DFT results

1. H-decorated O vacancy near the interface of amorphous Al₂O₃ on amorphous InGaZnO₄, 2.0 Å into the amorphous Al2O3 from interface 2: HISS (remark: one site in one model; a metastable level in HSE06; the passivant doesn't stay bonded at the defect; includes a wider rearrangement of the stack; the same calculation in HSE06 missed its lab check) +2/+1 CTL referenced to the VBM of amorphous InGaZnO₄ 2.31 eV
2. oxygen-vacancy–nitrogen complex near the amorphous SiO₂/amorphous InGaZnO₄ interface (model no. 2), 2.3 Å into the amorphous InGaZnO4 from interface 1: HISS (remark: one site in one model; includes a wider rearrangement of the stack; an unsure charge correction; the same calculation in HSE06 missed its lab check) +3/+2 CTL referenced to the VBM of amorphous InGaZnO₄ 1.36 eV